First-principles data

| Formula | Space group | Case | Theory | Remark | Result |
|---|---|---|---|---|---|
| Nb2AlW12 intermetallic | I4/m | - | HSE06 | - | density of states N(E) averaged over approximately EF ± 0.4 eV 0.479 states/eV per atom; mixing energy relative to AlW4 and NbW4 in the I4/m structure 32.68 meV/atom |
| CoMoP2 (cobalt molybdenum phosphide) | P6_3/mmc | V_Co^{×}, 32 atoms per supercell | LDA | - | density of states N(E) averaged over approximately EF ± 0.4 eV 0.386 states/eV per atom |
| Ti2MoCo intermetallic | Fm-3m | Sc_Ti, site fraction 1/16 | HSE06 | - | density of states N(E) averaged over approximately EF ± 0.4 eV 0.542 states/eV per atom |
| La4SbSe2S | Imma | Sb_S^{×}, 32 atoms per supercell | HSE06 | - | density of states N(E) averaged over approximately EF ± 0.4 eV 0.402 states/eV per atom |
| MgCuHfO4 (magnesium copper hafnium oxide) | Imma | - | SOGGA | - | density of states N(E) averaged over approximately EF ± 0.4 eV 0.477 states/eV per atom; spin polarization near EF -72.44 %; largest local magnetic moment (spin contribution) 0.607 μ_B |
| PtAu2Cu4 intermetallic | I4/mmm | Al_Pt, site fraction 1/4 | WC | - | density of states N(E) averaged over approximately EF ± 0.4 eV 0.325 states/eV per atom |
| CuCN2(100) surface | Cmcm | d_slab = 5.9 Å | PBEsol | doubtful: the cells may differ in a second way, such as a distortion that only some of them made, so their differences needn't come from the stated change | density of states N(E) averaged over approximately EF ± 0.4 eV 0.262 states/eV per atom |
| La2Au4AgGe3 (lanthanum gold silver germanide) | P-4m2 | V_Au^{×} (site 3 of 3), 30 atoms per supercell | r2SCAN | - | density of states N(E) averaged over approximately EF ± 0.4 eV 0.401 states/eV per atom |
| SrLaPt2P2 (strontium lanthanum platinum phosphide) | P6_3/mmc | O_i^{×}, 36 atoms per supercell | r2SCAN | - | density of states N(E) averaged over approximately EF ± 0.4 eV 0.279 states/eV per atom |
| ZrTiSn2S8 (zirconium titanium tin sulfide) | P2/m | Te_S (next to 2 Sn and 1 Zr), site fraction 1/16 | HSE06+D3(BJ) | - | density of states N(E) averaged over approximately EF ± 0.4 eV 0.095 states/eV per atom |
| W3MoSi8 (tungsten molybdenum silicide) | Cmmm | Ge_Si (next to 1 Mo, 5 Si and 4 W), 6.25% Ge substitution | PBEsol | - | density of states N(E) averaged over approximately EF ± 0.4 eV 0.138 states/eV per atom |
| Fe2Ni7 | P-31m | neutral Ni-on-Fe antisite, 27-atom cell | r2SCAN | - | density of states N(E) averaged over approximately EF ± 0.4 eV 0.933 states/eV per atom; spin polarization near EF -65.75 %; total spin moment per cell 29.74 μ_B; largest local magnetic moment (spin contribution) 3.057 μ_B |
| Zr3Ta5C8 (zirconium tantalum carbide) | C2/m | Ta_Zr^{×} (site 2 of 2), 48 atoms per supercell | optPBE-vdW | - | density of states N(E) averaged over approximately EF ± 0.4 eV 0.288 states/eV per atom |
| Mo12PtAg2Al intermetallic | P2/m | Mo_Ag^{×} (site 2 of 2), 32 atoms per supercell | BEEF-vdW | - | density of states N(E) averaged over approximately EF ± 0.4 eV 0.802 states/eV per atom |
| Au2Ga2Sn intermetallic | P6_3/mmc | - | PBEsol | - | density of states N(E) averaged over approximately EF ± 0.4 eV 0.317 states/eV per atom |
| Hf7C2N5 | I4/mmm | Ti_Hf (site 3 of 4), 14.3% Ti substitution | r2SCAN+SOC | - | density of states N(E) averaged over approximately EF ± 0.4 eV 0.256 states/eV per atom |
| HfPtNiZn intermetallic | I-4m2 | - | HSE06 | - | density of states N(E) averaged over approximately EF ± 0.4 eV 0.294 states/eV per atom |
| Ta2Nb3C2N3 | P3m1 | V_N^{×} (site 2 of 3), 40 atoms per supercell | PBEsol | - | density of states N(E) averaged over approximately EF ± 0.4 eV 0.424 states/eV per atom |
| Zr3TiWSi3 | P-6c2 | - | r2SCAN+SOC | - | density of states N(E) averaged over approximately EF ± 0.4 eV 0.552 states/eV per atom |
| Ir2Al3 intermetallic | P-3m1 | V_Ir^{×}, 45 atoms per supercell | r2SCAN | - | density of states N(E) averaged over approximately EF ± 0.4 eV 0.441 states/eV per atom |
| ZrRhGa intermetallic | P-62m | Sc_Zr, 16.7% Sc substitution | r2SCAN | doubtful: the cell's symmetry or starting geometry may have kept it from a lower structure | density of states N(E) averaged over approximately EF ± 0.4 eV 0.584 states/eV per atom |
| Ti2NiAu intermetallic | P4mm | Cu_Ni, site fraction 1/8 | r2SCAN | - | density of states N(E) averaged over approximately EF ± 0.4 eV 0.777 states/eV per atom |
| Ti2CF2 | - | V_C^{×} in a sheet, 45 atoms per supercell | PBEsol | - | density of states N(E) averaged over approximately EF ± 0.4 eV 0.407 states/eV per atom |
| Zr6CO2 | P-31m | - | vdW-DF3-opt1 | - | density of states N(E) averaged over approximately EF ± 0.4 eV 0.858 states/eV per atom |